## cubic SiC [F4̄3m], substitutional Nb on the Si site at the Si-core 30° Shockley partial, Burgers vector 1/6⟨112⟩, line along ⟨110⟩, glide plane (111), core structure: glide set, with its core atoms paired along the line, one defect per 12.3 Å of line
dielectric-dependent r2SCAN hybrid on r2SCAN geometries results
remark: the same calculation in r2SCAN missed its lab check in Si
binding energy to the dislocation in charge state +1 (positive = attractive): 0.75 eV

## cubic Ta [Im3̄m], O_i at the ⟨100⟩ edge dislocation, slip vector ⟨100⟩ on (011), line sense along ⟨011⟩, one defect per 9.3 Å of dislocation length
PBEsol results
remark: the same calculation in r2SCAN missed its lab check
dislocation binding energy Eb (Eb > 0 means attraction): 0.80 eV

## hexagonal GaN [P6₃mc], beryllium on the gallium sublattice at a threading mixed dislocation with b = 1/3⟨11-23⟩, Burgers vector b = 1/3⟨11-23⟩, ξ ∥ [0001], glide plane (11̄00), most stable core structure found, defect spacing of 10.4 Å along the dislocation line
HSE06 on r2SCAN geometries results
remark: the same calculation in r2SCAN missed its lab check in Si; may not be converged with the cell's size
binding energy to the dislocation in charge state -1 (positive = attractive): 1.67 eV

## GaAs [F-43m], interstitial F at the perfect screw dislocation, Burgers vector 1/2⟨110⟩, line along ⟨110⟩, core structure: glide set, reconstructed with a double period, one defect per 16.0 Å of line
HSE06 on r2SCAN geometries results
remark: the same calculation in r2SCAN missed its lab check in Si
defect–dislocation binding energy at midgap EF, q = +1 at the core and q = -1 in the bulk, positive for attraction: 1.98 eV

## InP [F-43m], Ti on In's site at the In core of the 30° Shockley partial, Burgers vector 1/6⟨112⟩, line along ⟨110⟩, glide plane (111), core structure: glide set, with its core atoms paired along the line, one defect per 16.7 Å of line
dielectric-dependent r2SCAN hybrid on r2SCAN geometries results
remark: the same calculation in r2SCAN missed its lab check in Si
binding energy to the dislocation in charge state 0 (positive = attractive): 0.24 eV

## cubic Si [Fd3̄m], substitutional Mo on the Si site at the interstitial-type Frank partial dislocation, Burgers vector 1/3⟨111⟩, line along ⟨110⟩, fault plane (111), core structure: 5/7 ring, with every atom fourfold, one defect per 15.4 Å of line
r2SCAN results
remark: this method missed its lab check
Eb to the dislocation (Eb > 0 attractive), EF − E_VBM = 0.16 eV: 1.50 eV
Eb to the dislocation (Eb > 0 attractive), EF − E_VBM = 0.42 eV: 1.47 eV

## cubic Ge [Fd3̄m], 90° Shockley partial dislocation with an O interstitial, Burgers vector 1/6⟨112⟩, line along ⟨110⟩, glide plane (111), core structure: glide set, with the single-period reconstruction, one defect per 16.1 Å of line
r2SCAN results
remark: this method missed its lab check in Si
binding energy to the dislocation in charge state 0 (positive = attractive): 0.90 eV

## cubic Pt [Fm3̄m], Sc solute substituting for Pt at the 60° dislocation with Burgers vector 1/2⟨110⟩, Burgers vector b = 1/2⟨110⟩, ξ = ⟨110⟩, glide on (111), linear defect density of 1 per 8.3 Å
r2SCAN on PBEsol geometries results
remark: this method missed its lab check in other metals
dislocation binding energy Eb (Eb > 0 means attraction): 0.15 eV

## cubic GaP [F4̄3m], interstitial Ni at the P-core 90° Lomer dislocation, Burgers vector 1/2⟨110⟩, line along ⟨110⟩, glide plane (001), core structure: 5/7 ring, one defect per 15.4 Å of line
HSE06 on r2SCAN geometries results
remark: the same calculation in r2SCAN missed its lab check in Si; the crystal between the cell's cores is strongly sheared
binding energy to the dislocation in charge state 0 (positive = attractive): 0.54 eV

## cubic W [Im3̄m], substitutional Sc on the W site at the 1/2⟨111⟩ 71° mixed dislocation, Burgers vector b = 1/2⟨111⟩, ξ = ⟨111⟩, glide on (110), linear defect density of 1 per 8.2 Å
r2SCAN on PBEsol geometries results
remark: this method missed its lab check
dislocation binding energy Eb (Eb > 0 means attraction): 0.83 eV

## cubic BAs [F4̄3m], Ge_B at the As core of the 30° Shockley partial dislocation, Burgers vector 1/6⟨112⟩, line along ⟨110⟩, glide plane (111), core structure: glide set, with its core atoms paired along the line, one defect per 13.5 Å of line
r2SCAN results
remark: this method missed its lab check in Si; the clean dislocation would itself be charged; includes the potential of a charged line, which depends on the cell
defect–dislocation binding energy at midgap EF, q = -1 at the core and q = +1 in the bulk, positive for attraction: 0.90 eV

## AlN [P63mc], As on N's site at the threading edge (a-type) dislocation, Burgers vector 1/3⟨11-20⟩, line along [0001], glide plane (1-100), core structure: 4 ring, one defect per 10.0 Å of line
r2SCAN results
remark: this method missed its lab check in Si; the clean core has a lower form, which was corrected for; the core shifts or is rebuilt, so it depends on the defects' spacing
binding energy to the dislocation in charge state 0 (positive = attractive): 4.56 eV
binding energy to the dislocation in charge state +2 (positive = attractive): 6.49 eV
binding energy to the dislocation in charge state +1 (positive = attractive): 4.83 eV